MgO, Nb on the Mg site, neutral charge state, spin magnetic moment 3 μ_B / DFT-HSE06 / distance between Nb and its 6 nearest O neighbours: 2.20 Å / stretching force constant between niobium and each of its 6 nearest oxygen atoms: 7.7 eV/Å²